DFT results

Formula  Symmetry  Functional  Compression modulus [GPa]
Cu<sub>3</sub>Tb<sub>7</sub>Te<sub>12</sub>  P1  r²SCAN+rVV10  42